Computed values

lanthanum chromium oxide (LaCrO3) [R-3c], (10-11) surface, top layer half a plane of LaO, then O by r²SCAN+U → site-projected magnetic moment of the outermost Cr atoms 2.21 Bohr magnetons
Hg2Cd [I4/mmm], (101) surface, ending in Hg over Cd by r2SCAN → specific surface energy 0.43 J m-2
Fe3Ga4 [C2/m], neutral Fe vacancy, site 4i at 0.49 0 0.31, Fe-rich by r2SCAN → formation energy without structural relaxation 1.13 eV, change in total magnetic moment 2.1 Bohr magnetons
NaNdTiO4 [P4/nmm], Na antisite on the Nd site by r²SCAN with HSE06 band edges (remark: The perfect crystal gains by a distortion that a defect or a carrier set off in another calculation, so it is probably unstable at 0 K, and these numbers are for the undistorted form) → zero-phonon line for electron capture in charge state -1 2.98 eV, reorganisation energy λ for electron capture by a centre of charge -1 1.01 eV, ⟨ħω⟩ (e⁻ capture, initial q = -1) 50 meV, S (Huang–Rhys, lower bound) for e⁻ capture at q = -1 20.0, classical electron capture barrier ΔEb (initial charge -1) 0.97 eV, luminescence band maximum for radiative capture of an electron by the defect with charge -1 1.97 eV
tin tetrafluoride (SnF4) [I4/mmm], F vacancy defect, Wyckoff position 4e at (0, 0, 0.25) by r²SCAN+rVV10 with HSE06 band edges → transition level ε(+/0) measured from the VBM 4.39 eV, donor ionization energy (+/0) 1.28 eV, acceptor ionization energy (0/−) 4.59 eV, transition level ε(0/−) measured down from the CBM 1.08 eV
Sr13Al6Si8O [C2/m], (001) surface, ending in half a plane of SrO over Si by r2SCAN → vacuum work function 2.94 eV
Lu1.5Y0.5O3 [Ia-3], random mixed crystal by r2SCAN → avg. NN spacing (Y–O) 2.27 angstrom, avg. NN spacing (Lu–O) 2.24 angstrom
silver zinc iodide (Ag2ZnI4) [Pmn21], (110) surface, top layer Zn, then I by r²SCAN+rVV10 → specific surface energy 0.27 J m-2
C9H7AgBF4N7 (001) surface [P21/m], top layer 2 F, then B, from the bulk band edges by r²SCAN+rVV10 → ionisation energy 6.30 eV
half-Heusler ScPdSb, Se replacing Sb by DD-RSH-CAM (remark: further charges may be stable) → transition level ε(+/0) measured from the VBM 0.28 eV, donor ionization energy (+/0) 0.03 eV
Sc2TiO5 (100) surface [Cmc21], top layer Sc2TiO5, then Sc2TiO5, from the bulk band edges by r2SCAN → ionisation energy 6.47 eV
lead bromoiodide (PbIBr) [Pnma], Bi replacing Pb by DD-RSH-CAM (remark: further charges may be stable) → transition level ε(+/−) measured from the VBM 2.61 eV, transition level ε(+/−) measured down from the CBM 1.02 eV, transition level ε(−/3−) measured from the VBM 2.91 eV, transition level ε(−/3−) measured down from the CBM 0.71 eV